Q: What does r2SCAN give for Sn2Pd3Mg2 (R3m, #160)?
A: The phonon-limited basal-plane resistivity at 300 K is 11.38 μΩ-cm, the e-ph resistivity at 300 K (I ∥ c) is 15.93 μΩ-cm, the dimensionless electron–phonon coupling λel-ph is 0.403 and the 300 K electron mean free path is 11.01 nm.